DFT results

At the LAK on r²SCAN geometries level, an O atom (neighbours Zn at 1.92 Å (which has 4 O), In at 2.09 Å (4 O), In at 2.45 Å (6 O), In at 2.48 Å (5 O); 2.73 Å from the defect) at an O vacancy (charge +2; the missing O was bonded to 2 In and 1 Zn; nearest metals In at 2.2 Å, Zn at 2.3 Å, In at 2.4 Å, Ga at 3.2 Å and In at 3.5 Å) in low-density a-InGaZnO$_{4}$ (ρ = 4.75 g/cm³) (remark: such values missed their lab check; a learned potential made the glass; includes a lasting rearrangement of the glass) shows a quadrupole coupling C_Q of ¹⁷O of 5.80 MHz and a field-gradient asymmetry η of 0.71.